Calculated properties

At the GGA-PBEsol level, the hexagonal BaPtZn(11-20) surface (P-6m2) (8.8 Å slab) shows an E_surf of 0.8 J/m².
At the MACE-MPA-0 (machine-learned potential) level, the (10-10) surface of Zr3RhNi2Ga3 (P-62m) (17.9 Å film) shows an E_surf of 1.9 J/m².